Computed values

C incorporated on the N sublattice (site 2 of 5) in Ga6N5P (P3m1) (1 of 15 replaced) was studied in PBEsol, where its average DOS within approximately ±0.4 eV of the Fermi level equals 0.037 states/eV per atom. Within PET-OMat-S (machine-learned potential), VMoCoNi3 (C2) is found to have a GH of 86.16 GPa, an E_Hill of 227.9 GPa, a max. Γ phonon freq. (computed cell) of 279.1 cm^-1, a mixing enthalpy with respect to C2/m VMoNi4 and C2/m VMoCo4 of 5.608 meV per atom, an isotropic Poisson ratio (VRH) of 0.323 and a longitudinal sound velocity vl (polycrystalline) of 6.061 km/s. Within PBEsol, Cd2SeTe (P3m1) is found to have a V/N of 31.3 Å³/atom. Within PBEsol, a (001)-oriented surface of MoSi2-type Au2Al (4.4 Å slab) is found to have a mean nearest-neighbor separation of 2.735 Å, a slab thickness d between the centres of the outermost atoms of 2.798 Å and a shortest interatomic distance d_min of 2.735 Å. N substituting for O (site 1 of 4) in CdZnSnO4 (Pmc21) (6.25% N) was studied in PBE (remark: doubtful), where its maximum spin magnetic moment on a single atom equals 0.603 μB. Ca3Hf3Sn2C2 (P-4m2) was studied in PBEsol (remark: doubtful: the average over energy may be far from the value at the Fermi level itself, and can even change the other way), where its average DOS within approximately ±0.4 eV of the Fermi level equals 0.471 states/eV per atom. Within PBE, the (010) surface of Li2CrO3 (Cc) (4.2 Å film) is found to have a net magnetization of 0.33 μ_B/atom. SnGeO4 (I-4m2) was studied in r²SCAN, where its directionally averaged hole effective mass (harmonic mean) equals 2.957 m_0. Within PET-OMAD-S+D3(BJ) (machine-learned potential), a 2D form of Bi2S3 (R-3m) (1L nanosheet) is found to have an enthalpy of formation of -0.42 eV atom⁻¹. Al incorporated on the Si sublattice in PbSiGe2 (R3m) (1 of 7 replaced) was studied in PBEsol, where its average DOS within approximately ±0.4 eV of the Fermi level equals 0.161 states/eV per atom. Within PBEsol, a (100)-oriented surface of CaC2-type LuC2 (7.0 Å slab) is found to have an electron work function of 3.61 eV. Within PBE, a (100)-oriented surface of Nb2V2CN3 (Imm2) (7.2 Å slab) is found to have an electron work function of 4.04 eV. Within PBE, a neutral vacant Ta site (site 1 of 2) in TaNbP2 (Cm) (24-atom supercell, referenced to the pure elements) is found to have an E_form of 4.46 eV. Mg substituting for Sn in Si2GeSn (P-4m2) (under +2% of biaxial strain in the (001) plane, 25% Mg) was studied in PBEsol, where its unit-cell edge length a equals 4.156 Å, its c equals 5.741 Å, its average distance from the dopant site to its 4 nearest neighbors equals 2.590 Å and its change in cell volume per atom equals 0.814 %. Within PET-OMAD-S (machine-learned potential), VNbC2 (P-6) is found to have a V/N of 11.0 Å³/atom. Sb incorporated on the Se sublattice (next to 3 W) in TaWSe4 (P-6m2) (1 of 16 replaced) was studied in PET-OMAD-S (machine-learned potential) (remark: doubtful: it includes the strain energy of another functional's geometry), where its ΔE_sub equals 1.60 eV. HfZr2TiSe8 (P2/m) was studied in rev-vdW-DF2, where its enthalpy of formation equals -1.30 eV atom⁻¹. Within PBE, Hg incorporated on the Ga sublattice (site 3 of 3) in GaAlAs2 (P3m1) (1 of 9 replaced) (remark: doubtful: it includes the strain energy of another functional's geometry) is found to have a ΔE_sub of 1.57 eV. Within PET-OMAD-S (machine-learned potential), a neutral N vacancy in HfZr2CN2 (Immm) (30-atom cell, from the pure elements) is found to have an E_form of 3.67 eV. Within PBE, Si6GeCSn4 (C2) is found to have a V/N of 23.3 Å³/atom. A 2D form of orthorhombic As (5-layer) was studied in r²SCAN+D3(BJ), where its electron affinity equals 4.23 eV. B20 CoGe (P2_13) was studied in PBE, where its unit-cell edge length a equals 4.639 Å. In experiments on CoGe (P213), a = 4.637 Å (FeSi type (B20)). Within PBE, a (100)-oriented surface of Al3P2As (Pmn2_1) (5.9 Å slab) is found to have an electron affinity of 5.10 eV. ScTiH4 (R-3m) was studied in PBE, where its average DOS within approximately ±0.4 eV of the Fermi level equals 0.324 states/eV per atom. Within r²SCAN, Be5Zr (P6/mmm) is found to have an average DOS within approximately ±0.4 eV of the Fermi level of 0.227 states/eV per atom, a GH of 120.6 GPa, an E_Hill of 276.0 GPa, an elastic tensor component C11 of 256.8 GPa, an elastic tensor component C12 of 83.16 GPa and an elastic tensor component C13 of 50.84 GPa. ZrVCoSi2 (I-4m2) was studied in PET-OMat-S (machine-learned potential), where its elastic tensor component C44 equals 40.15 GPa and its isotropic Poisson ratio (VRH) equals 0.388. Within revPBE+D3(BJ), NaBiH6 (R-3) (biaxially strained by -1.5% in the (0001) plane) (remark: doubtful: it relaxed to a cell whose proportions differ from the given one's by over 8%) is found to have an average DOS within approximately ±0.4 eV of the Fermi level of 0.046 states/eV per atom. Within PBE+rVV10L, TiMo2WGe8 (Pm) is found to have an average DOS within approximately ±0.4 eV of the Fermi level of 0.348 states/eV per atom. Neutral H in an interstitial position in HfTa3C4 (R-3m) (biaxially strained by +3% in the (111) plane, cell of 32 atoms) was studied in PBEsol, where its average DOS within approximately ±0.4 eV of the Fermi level equals 0.310 states/eV per atom. InGaPSb (P3m1) was studied in PBE, where its calculated Eg equals 0.00 eV. HfZnGa (P-62m) was studied in PBEsol, where its V/N equals 16.4 Å³/atom. Within PBE+D3, chalcopyrite CdSnAs2 is found to have a V/N of 28.4 Å³/atom.